When a sheet of Bi2Sb2Te3Se3 (+1.6% biaxial strain in its plane) is calculated with DFT (LDA), the conduction band minimum below the vacuum level is 5.17 eV.

When In2SeS in P-6m2 is calculated with DFT (LDA) (remark: doubtful: the gap is so narrow that the bands may be inverted), the average electron effective mass is 0.06 mₑ.

When HfZrO4 (HZO) in Cmmm (+1% (001) biaxial strain) is calculated with DFT (PBE), the lattice parameter along the a axis is 6.965 Å, the lattice parameter b is 6.980 Å, the lattice constant c is 3.225 Å, the D_calc is 7.067 g/cm³, the average nearest-neighbour interatomic distance is 2.108 Å and the shortest Hf–neighbor distance in the first coordination shell is 2.101 Å.

We ran PET-MAD-S 1.6+D3(BJ) (machine-learned potential) on ZnO (zinc(II) oxide) in P6_3mc and found that its average volume per atom is 11.7 Å³/atom.

When W2S3Se in P2/m is calculated with PBE+rVV10L, the calculated bandgap energy is 0.79 eV.

When Hg3InGa2C3 in P-62m is calculated with DFT (PBE) (remark: doubtful), the density of states within about 0.2 eV of the Fermi energy is 0.183 states/eV per atom.

When SnZrPb2O6 in R3m is calculated with revTPSS, the average electron effective mass is 0.33 mₑ.

We ran DFT (PBE) on Ge2SiN4 in P21/m (-2.4% biaxial strain in the (010) plane, other dimensions held) and found that its avg. in-plane stress (+ = tension) is -12.65 GPa.

When Pt5Pd2NiSi8 in Pm (+1.2% uniaxial strain along [010]) is calculated with PET-OMat-S (machine-learned potential), the E(ε) − E(0) is 0.767 meV atom⁻¹ and the axial stress under uniaxial loading (tensile positive) is 1.409 GPa.

We ran DFT (PBEsol) on a 2D form of SnI2 (tin diiodide) and found that its conduction band minimum below the vacuum level is 3.87 eV.

We ran PET-MAD-S 1.6 (machine-learned potential) on PtIrTi2Si4 in Pm (-0.5% uniaxial deformation along [010]) and found that its E(ε) − E(0) is 0.133 meV atom⁻¹ and its axial stress under uniaxial loading (tensile positive) is -0.599 GPa.

When FeMnPtNi in Pmmm is calculated with DFT (PBEsol), the lattice parameter along the a axis is 3.639 Å, the lattice parameter b is 3.662 Å, the lattice constant c is 3.679 Å, the D_calc is 12.35 g/cm³, the average nearest-neighbour interatomic distance is 2.581 Å and the shortest Ni–neighbor distance in the first coordination shell is 2.581 Å.

We ran rev-vdW-DF2 on BN (boron nitride) in P-6m2 and found that its density of states within about 0.2 eV of the Fermi energy is 0.219 states/eV per atom, its average vF is 8.601 10⁵ m/s and its ΔE (vs. P63/mmc phase) is 2533 meV atom⁻¹.

We ran DFT (r2SCAN) on NbV2TiO8 in Cmmm (+2.4% (100) biaxial strain) (remark: doubtful) and found that its E(ε) − E(0) is 21.51 meV atom⁻¹.

When stannite Cu2HgGeS4 in I-42m (+1.5% uniaxial strain along [110]) is calculated with SevenNet-0+D3(BJ) (machine-learned potential), the E(ε) − E(0) is 0.833 meV atom⁻¹ and the axial stress under uniaxial loading (tensile positive) is 0.919 GPa.

We ran DFT (PBE) on tetragonal Nb4N3 ((110) in-plane biaxial strain of +1.5%, no out-of-plane cell relaxation) and found that its density of states within about 0.2 eV of the Fermi energy is 0.424 states/eV per atom, its E(ε) − E(0) is 10.33 meV atom⁻¹ and its avg. in-plane stress (+ = tension) is 9.140 GPa.